Simulation summary

At the HSE06 level, Cd2MgS3 in I-4m2 ([001] axis strained uniaxially by +1.5%) shows a calculated lowest direct bandgap of 2.741 eV.
According to optB88-vdW, AlMoGe in P3_212 has an E_f of -0.24 eV atom⁻¹.
According to HSEsol+SOC, MoO2I2 in C2/c (pressure: 6 GPa) has a calculated bandgap energy of 0.00 eV.
According to r2SCAN, TiBC in P6_3/mmc (fixed ScBC cell) has a density of electronic states g(E) within roughly 0.2 eV on either side of the Fermi level of 0.546 states/eV per atom, a Drude ħω_p (rms average over x, y and z) of 6.118 eV, a bare in-plane plasma frequency ωp,ab of 5.987 eV, a Drude plasma frequency for light polarized along c of 6.371 eV, a ρ × λ (directional average) of 6.684 10⁻¹⁶ Ω m² and a (ρλ)_ab of 7.135 10⁻¹⁶ Ω m².